Computed values

According to GGA-PBEsol, Ti2Fe7 (Fmmm) has a bulk elastic modulus of 170 GPa.
At the EAM (force field) level, Ni5Co2Pt4 (Cm) shows a bulk elastic modulus of 202 GPa.
At the PET-OMat-S (machine-learned potential) level, BaPdBN (P4/nmm) shows a bulk elastic modulus of 93 GPa.
According to SevenNet-0 (machine-learned potential), YIrAl6 (P4/mmm) has a bulk elastic modulus of 94 GPa.